amorphous SiO2 with 4.1 OH per nm², band of the bend of OH bonded to Si (mixed with the motion of the slab's own bonds; the higher in wavenumber of 2 such; one mode per cell) at the reacting site before the step O-H* + SiHCl3 → O-SiHCl2* + HCl, 1.5 nm² cell | rev-vdW-DF2 (remark: not checked against measurements; one small patch, and a learned potential made the glass; less sure, as it couples to atoms that were held) | infrared intensity I_⊥ (per cell, field perpendicular to the surface plane): 87 km/mol